According to HSE06-D3(BJ)//r²SCAN+rVV10 with a ωB97M-V cluster correction, the reaction SiCl2(g) → SiCl2* (addition to dangling bonds; the Si atom bridges the two sites) at the two atoms of one dimer (bare Ge and bare Ge) on otherwise H-terminated Ge(001)-(2×1) (lateral cell area of 2.56 nm²) (remark: not checked against measurements) has a reaction energy (from the separated reactants to the product) of -2.07 eV.